Computed values

delta′-strontium metasilicate, (10-2) surface plane, O (out of SrO) termination above Sr (out of SrO) and Si, from the bulk band edges by HSE06 -> electron affinity -0.10 eV
K4Nb8SiO18(PO4)4 (P-4m2), self-trapped hole by r²SCAN (remark: By its imaginary polar vibration the perfect crystal would distort at 0 K, and these numbers are for the undistorted form) -> trapping energy 1.31 eV, level above valence band 2.73 eV, distortion energy 1.39 eV, hopping barrier 0.68 eV
Ge3Sb4O12 (No. 220) by r²SCAN -> energy above hull 8 meV/atom, cohesive energy 4.54 eV/atom, density 5.07 g/cm³, formation energy with spin-orbit coupling -1.584 eV/atom
Sr2Si2Se5 (P21/c), O on Se's site, site 4e at 0.09 0.08 0.94 by r2SCAN+rVV10 with HSE06 band edges -> transition level above valence band (0/-2) 2.26 eV, transition level below conduction band (0/-2) 0.59 eV
hexagonal lanthana, vacancy–zirconium complex (V(O)–Zr(La)) by r²SCAN -> lowest energy found relative to the nearest pair (charge +3, 3.68 Å apart) 0.64 eV, lowest energy found relative to the nearest pair (charge +3, 4.59 Å apart) 0.68 eV, lowest energy found relative to the nearest pair (charge +3, 4.64 Å apart) 0.85 eV, lowest energy found relative to the nearest pair (charge +3, 5.39 Å apart) 0.55 eV
InTe (R3m), Te vacancy, site 3a at 0 0 0.49 by r2SCAN+rVV10 with HSE06 band edges (remark: further charges may be stable) -> zero phonon line (hole capture at charge -2) 0.52 eV, relaxation energy (hole capture at charge -2) 0.21 eV, mean phonon energy (hole capture at charge -2) 13 meV, lower bound on the Huang Rhys factor (hole capture at charge -2) 16.4, classical barrier to nonradiative capture (hole capture at charge -2) 0.11 eV, emission peak if radiative (hole capture at charge -2) 0.31 eV
BaFe2(P2O7)F2 (No. 59), (021) surface plane, O (out of OF) termination above 2 O, F (out of OF) and P by r2SCAN+U -> moment within spheres of topmost atoms (Fe) 3.42 μB
BaAuSn3 (No. 107), (001) surface plane, half a layer of Ba termination above Sn and, on the other side, half a layer of Ba termination above Au by r²SCAN -> mean surface energy 0.70 J/m², mean tensile surface stress averaged over directions 0.0 N/m
Ag3SbF12 (P-1), (001) surface, ending in half a plane of F over F and 2 F, from the bulk band edges by HSE06 -> electron affinity 8.51 eV
Bi2Te2O5(TeO3)2 (P21/c), N on O's site, site 4e at 0.37 0.52 0.04 by r2SCAN with HSE06 band edges -> zero phonon line (electron capture at charge 0) 2.99 eV, relaxation energy (electron capture at charge 0) 1.16 eV, mean phonon energy (electron capture at charge 0) 41 meV, lower bound on the Huang Rhys factor (electron capture at charge 0) 28.0, classical barrier to nonradiative capture (electron capture at charge 0) 0.72 eV, emission peak if radiative (electron capture at charge 0) 1.83 eV
double perovskite Sr2ScSbO6 (No. 14), fluorine dopant on an oxygen site (F(O)), site 4e at 0.2 0.01 0.26 by HSE06 -> transition level above valence band (+1/-1) 4.21 eV, transition level below conduction band (+1/-1) 1.49 eV
zinc blende ZnS (No. 216), sodium–sodium complex (Na(Zn)–Na(Zn)) by r²SCAN -> transition level above valence band (0/-2) 0.50 eV